DFT results

Calculations on cubic Sc2O3(110) grown on cubic K2Se(110) with r2SCAN+rVV10 with HSE06 band edges yield a hole barrier from Sc2O3 into K2Se of -1.71 eV and an electron barrier from K2Se into Sc2O3 of 1.02 eV.
With r2SCAN, we obtain for a RuO2/CdTe(110) Schottky junction an interfacial energy of 0.08 J/m².